DFT results

Q: What does optB88-vdW//r2SCAN+rVV10 give for the reaction WCl5 → WCl4* + Cl* on a-Al2O3 (7.2 OH/nm²) (1.11 nm² cell) (remark: r2SCAN+rVV10 missed its lab check on barriers; a higher saddle may lie on the way; an unconfirmed saddle; one patch of a glass that a learned potential made; other bonds change too; the slab has a lower form)?
A: The apparent activation energy relative to the separated reactants is -1.64 eV.

Task: estimate the HSE06-D3(BJ)//r2SCAN+rVV10 result for the reaction C-H* + RuO4 → C-(RuO4·H)* at a full inhibitor layer of butyltrihydroxysilane (bound by Si(nBu)(OH)3 → SiC4H11O3* + H*; 2.8 per nm²) on model SiOCH: methylated a-SiO2, 2.8 Si-CH3 nm⁻², 1.4 OH nm⁻² (1.45 nm² cell) (remark: not checked against measurements; an unconfirmed saddle; one patch of a glass that a learned potential made; the slab may have a lower form).
Answer: apparent activation energy relative to the separated reactants 0.93 eV, Ea from the adsorbed state 1.43 eV and inhibitor-induced shift in transition-state energy (inhibited minus uninhibited surface, each at its best site) 0.33 eV

Q: What does rev-vdW-DF2//r2SCAN+rVV10 give for the reaction Hf(OiPr)4 → C12H27HfO4* + H* (by C-H scission; Hf(OiPr)4 = tetraisopropoxohafnium) at a full inhibitor layer of (dimethylamino)trimethylsilane (bound by SiMe3(NMe2) → SiC5H14N* + ½ H2; 1.9 per nm²), less one molecule per cell, on clean Ru(0001) surface (1.57 nm² cell) (remark: not checked against measurements)?
A: The apparent activation energy relative to the separated reactants is -0.74 eV, the Ea from the adsorbed state is 0.83 eV, the inhibitor-induced shift in transition-state energy (inhibited minus uninhibited surface, each at its best site) is 1.31 eV and the reaction energy from the separated reactants to the adsorbed products is -1.51 eV.

Q: What does HSE06-D3(BJ)//r2SCAN+rVV10 give for the reaction Co(CO)3(NO) → Co(CO)2(NO)* + CO on a-Si3N4 with an areal density of 4.3 per nm² for NH2 and 4.3 per nm² for NH (1.16 nm² cell) (remark: r2SCAN+rVV10 missed its lab check on barriers; its edge-sharing tetrahedra may be unusually reactive; its electronic state is in doubt; one patch of a glass that a learned potential made; the slab has a lower form)?
A: The apparent activation energy relative to the separated reactants is 0.39 eV.

Q: What does r2SCAN+rVV10 give for the reaction WF6 → WF5* + F* at a full inhibitor layer of butanethiol (bound by BuSH → C4H9S* + ½ H2; 5.6 per nm²) on pristine TiN(100) (1.78 nm² cell) (remark: not checked against measurements; an unconfirmed saddle; other bonds change too; the inhibitors move aside, over an unknown barrier; the reference layer relaxed to a lower form)?
A: The apparent activation energy relative to the separated reactants is 0.94 eV and the inhibitor-induced shift in transition-state energy (inhibited minus uninhibited surface, each at its best site) is 4.07 eV.

Q: What does rev-vdW-DF2 on r2SCAN+rVV10 geometries give for the reaction B-O + HF → B-F + H-O of one molecule with one B-O bond in B- and P-doped silica glass with B:P:Si = 3:2:14 (simulated as Si28B6P4O75) (at one 1.36 Å bond picked as typical, with the attacked B bonded to 3 O, and the leaving O to 1 B and 1 Si at an angle of 127° to the bond) (remark: barely checked against measurements; the glass is a bond-switching model; probably about 0.2 eV too low, to judge by coupled cluster on molecules; the attacked bond doesn't fully break)?
A: The energy of the transition state with respect to the separated reactants (free molecule and glass) is 0.89 eV and the energy barrier relative to the most stable pre-reaction complex at the bond is 1.50 eV.

Task: estimate the optB88-vdW//r2SCAN+rVV10 result for the reaction SiH2(NEt2)2 → C8H21N2Si* + H* (by C-H scission; SiH2(NEt2)2 = bis(diethylamino)silane) at a full inhibitor layer of butanethiol (bound by BuSH → C4H9S* + ½ H2; 5.9 per nm²) on clean Mo(110) surface (1.54 nm² cell) (remark: not checked against measurements; from a constrained structure, not a true saddle).
Answer: apparent activation energy relative to the separated reactants 4.53 eV, Ea from the adsorbed state 5.25 eV and inhibitor-induced shift in transition-state energy (inhibited minus uninhibited surface, each at its best site) 6.96 eV

Q: What does r2SCAN+rVV10 give for the reaction [C4H9S]* + HfCl4 → Cl* + [C4H9S]HfCl3 at a full inhibitor layer of butanethiol (bound by BuSH → C4H9S* + ½ H2; 5.4 per nm²) on clean Pt(111) surface (1.67 nm² cell) (remark: not checked against measurements; from a constrained structure, not a true saddle; the products lie above the transition state)?
A: The apparent activation energy relative to the separated reactants is 1.13 eV.

Q: What does r2SCAN+rVV10 give for the reaction Si-H + NH3 → Si-NH2 + H2 of one molecule with one Si-H bond in a-SiC:H (42 at.% H, Si40C44H60) (at one 1.49 Å bond picked for a low transition state, with the attacked Si bonded to 1 H and 3 C, and the leaving H to 1 Si) (remark: barely checked against measurements; the glass is a bond-switching model; probably about 0.2 eV too low, to judge by coupled cluster on molecules; the highest of 2 saddles)?
A: The energy of the transition state with respect to the separated reactants (free molecule and glass) is 1.03 eV and the energy barrier relative to the most stable pre-reaction complex at the bond is 1.40 eV.

Task: estimate the r2SCAN+rVV10 result for the reaction O-H* + MoO2Cl2 → O-MoO2Cl* + HCl on hydroxylated monoclinic ZrO2(-111), with 4.5 bridging OH per nm² (1.33 nm² cell) (remark: this method missed its lab check on barriers; a higher saddle may lie on the way; the saddle covers only part of the step).
Answer: apparent activation energy relative to the separated reactants -2.17 eV

Q: What does PBE0-D3(BJ) on r2SCAN+rVV10 geometries give for the reaction Si-O + NH3 → Si-NH2 + H-O of one molecule with one Si-O bond in Si32C16O48H32 model of organosilicate glass (SiCOH) in which one bridge in four is CH2 (at one 1.62 Å bond picked for a low transition state, with the attacked Si bonded to 4 O, and the leaving O to 2 Si at an angle of 162° to the bond) (remark: barely checked against measurements; the glass is a bond-switching model; probably about 0.2 eV too low, to judge by coupled cluster on molecules)?
A: The energy of the transition state with respect to the separated reactants (free molecule and glass) is 1.15 eV and the energy barrier relative to the most stable pre-reaction complex at the bond is 1.41 eV.

Q: What does HSE06-D3(BJ)//r2SCAN+rVV10 give for the reaction O-H* + Ti(NMe2)4 → O-Ti(NMe2)3* + HNMe2 (Ti(NMe2)4 = tetrakis(dimethylamido)titanium) at a full inhibitor layer of acetic acid (bound by AcOH + OH* → C2H3O2* + H2O; 4.1 per nm²), less one molecule per cell, on amorphous TiO2 with 4.1 OH per nm² (1.46 nm² cell) (remark: not checked against measurements; from a constrained structure, not a true saddle; one patch of a glass that a learned potential made)?
A: The apparent activation energy relative to the separated reactants is -0.91 eV.

Task: estimate the ωB97M-V//r2SCAN+rVV10 with a CCSD(T) cluster correction result for the reaction Si-H* + Si2H6 → Si-SiH3* + SiH4 on Si(100)-(2×1), with one H on each dimer atom (1.18 nm² cell) (remark: r2SCAN+rVV10 missed its lab check on barriers).
Answer: apparent activation energy relative to the separated reactants 2.19 eV

Q: What does rev-vdW-DF2 on r2SCAN+rVV10 geometries give for the reaction In-O + H2O → In-OH + H-O of one molecule with one In-O bond in InGaZnO4 with an amorphous structure (at one 2.12 Å bond picked for a low transition state, with the attacked In bonded to 6 O, and the leaving O to 1 Zn and 2 In at angles of 116° and 138° to the bond) (remark: barely checked against measurements; a learned potential made the glass; other bonds change too; probably about 0.2 eV too low, to judge by coupled cluster on molecules; the search is unsure in glasses with a metal; the attacked bond doesn't fully break)?
A: The energy of the transition state with respect to the separated reactants (free molecule and glass) is 0.09 eV.

Task: estimate the rev-vdW-DF2 on r2SCAN+rVV10 geometries result for the reaction Hf-O + H2O → Hf-OH + H-O of one molecule with one Hf-O bond in HfO2 with an amorphous structure (at one 2.48 Å bond picked as typical, with the attacked Hf bonded to 7 O, and the leaving O to 3 Hf at angles of 96° and 138° to the bond) (remark: barely checked against measurements; a learned potential made the glass; other bonds change too; probably about 0.2 eV too low, to judge by coupled cluster on molecules; the search is unsure in glasses with a metal; includes a lasting rearrangement of the glass).
Answer: energy of the transition state with respect to the separated reactants (free molecule and glass) 2.95 eV

Task: estimate the r2SCAN+rVV10 result for the reaction Si-Si + HF → Si-F + H-Si of one molecule with one Si-Si bond in a-Si:H (10% H, H12Si108 cell) (mean over 2 typical bonds) (remark: barely checked against measurements; a learned potential made the glass; some cells of the glass have a lower form; probably about 0.2 eV too low, to judge by coupled cluster on molecules; many such bonds gave no path).
Answer: energy of the transition state with respect to the separated reactants (free molecule and glass) 1.44 eV